DFT results

WC gives Pt2Mo-type MoNi2 (Immm) an electronic density of states near the Fermi level (within about 0.2 eV) of 0.724 states/eV per atom and a mean Fermi velocity ⟨vF⟩ of 3.814 10⁵ m/s.

AM05 predicts that rhombohedral Zn3Ga5 (R-3m) has an electronic density of states near the Fermi level (within about 0.2 eV) of 0.343 states/eV per atom.

AM05 gives cubic PtAg3 (Pm-3m) (uniaxially strained by +3% along [111], zero transverse strain) an electronic density of states near the Fermi level (within about 0.2 eV) of 0.314 states/eV per atom, a mean Fermi velocity ⟨vF⟩ of 8.757 10⁵ m/s, a strain energy per atom of 9.095 meV/atom and a uniaxial tensile stress (negative in compression) of 6.169 GPa.

r²SCAN gives tetragonal Rh2CuSn (P4/mmm) an electronic density of states near the Fermi level (within about 0.2 eV) of 0.589 states/eV per atom, a mean Fermi velocity ⟨vF⟩ of 2.917 10⁵ m/s, an isotropically averaged Drude plasma energy of 3.695 eV, an intraband plasma energy for polarisation parallel to the basal plane of 3.537 eV, a free-carrier plasma energy in the c direction of 3.992 eV and a (ρλ)_avg over directions of 16.87 10⁻¹⁶ Ω m².

HSE gives orthorhombic Ba2Cd2Au4LiZn (C222) (remark: doubtful) an electronic density of states near the Fermi level (within about 0.2 eV) of 0.370 states/eV per atom.

TPSS gives NbNi (P4/mmm) an electronic density of states near the Fermi level (within about 0.2 eV) of 0.942 states/eV per atom and a mean Fermi velocity ⟨vF⟩ of 4.449 10⁵ m/s.

LDA (VWN) predicts that tetragonal MoNi2Zn (P4/mmm) has an electronic density of states near the Fermi level (within about 0.2 eV) of 0.718 states/eV per atom and a mean Fermi velocity ⟨vF⟩ of 3.548 10⁵ m/s.

HSE predicts that MgLuY (I4mm) (remark: doubtful: the average over energy may be far from the value at the Fermi level itself, and can even change the other way) has an electronic density of states near the Fermi level (within about 0.2 eV) of 0.786 states/eV per atom.

GGA-PBEsol gives tetragonal SrMg4Ge3 (P4/mmm) an electronic density of states near the Fermi level (within about 0.2 eV) of 0.205 states/eV per atom, an arithmetic mean of the Voigt and Reuss shear moduli of 37.57 GPa, a Hill-averaged Young's modulus of 90.72 GPa, an elastic tensor component C11 of 102.8 GPa, an elastic tensor component C12 of 22.64 GPa and an elastic tensor component C13 of 28.42 GPa.

PBEsol+D3(BJ)+SOC gives orthorhombic Ga4NSb3 (Pmm2) an electronic density of states near the Fermi level (within about 0.2 eV) of 0.104 states/eV per atom.

SCAN predicts that tetragonal CsZn4BiAs2 (P4/mmm) has an electronic density of states near the Fermi level (within about 0.2 eV) of 0.081 states/eV per atom.

LDA predicts that hexagonal YZn2 (P-62m) has an electronic density of states near the Fermi level (within about 0.2 eV) of 0.836 states/eV per atom.

HISS+SOC predicts that tetragonal MgPt2In (I4/mmm) has an electronic density of states near the Fermi level (within about 0.2 eV) of 0.177 states/eV per atom and a mean Fermi velocity ⟨vF⟩ of 13.06 10⁵ m/s.

r²SCAN gives orthorhombic Nb4Pt (Fmmm) an electronic density of states near the Fermi level (within about 0.2 eV) of 1.034 states/eV per atom.

BLYP gives Pd2Ni (I4/mmm) (+3% uniaxial strain along [001]) an electronic density of states near the Fermi level (within about 0.2 eV) of 1.478 states/eV per atom, a mean Fermi velocity ⟨vF⟩ of 2.856 10⁵ m/s, a spin polarization P close to the Fermi level of -69.74 % and a maximum spin magnetic moment on a single atom of 0.822 μ_B.

SCAN+rVV10 gives trigonal HfNb2Se6 (P-31m) an electronic density of states near the Fermi level (within about 0.2 eV) of 0.503 states/eV per atom.

GGA-PBEsol predicts that orthorhombic Ta2ZrMoP4 (Pmm2) (using the Ta2NbMoP4 cell parameters) has an electronic density of states near the Fermi level (within about 0.2 eV) of 0.247 states/eV per atom.

mBEEF gives tetragonal CuPt (P4/mmm) an electronic density of states near the Fermi level (within about 0.2 eV) of 0.963 states/eV per atom and a mean Fermi velocity ⟨vF⟩ of 4.089 10⁵ m/s.

rVV10 predicts that laitakarite (Bi4Se2S) (pressure: 3 GPa) has an electronic density of states near the Fermi level (within about 0.2 eV) of 0.116 states/eV per atom.

LDA gives rhombohedral SrNiAuAg (R3m) an electronic density of states near the Fermi level (within about 0.2 eV) of 0.520 states/eV per atom and a mean Fermi velocity ⟨vF⟩ of 5.271 10⁵ m/s.

r²SCAN predicts that tetragonal ScHfGa6 (P4/mmm) (remark: doubtful) has an electronic density of states near the Fermi level (within about 0.2 eV) of 0.226 states/eV per atom.

r²SCAN gives Ti6Cd2Cu (Fmmm) an electronic density of states near the Fermi level (within about 0.2 eV) of 0.738 states/eV per atom.

r²SCAN+D3(BJ)+SOC gives tetragonal BaCa4Cd (P4/mmm) (biaxially strained by -1.5% in the (001) plane) an electronic density of states near the Fermi level (within about 0.2 eV) of 1.147 states/eV per atom and an average in-plane normal stress (+ tensile, − compressive) of -0.354 GPa.

LDA gives tetragonal Hf2RuNi (P4/mmm) an electronic density of states near the Fermi level (within about 0.2 eV) of 0.677 states/eV per atom and a mean Fermi velocity ⟨vF⟩ of 4.140 10⁵ m/s.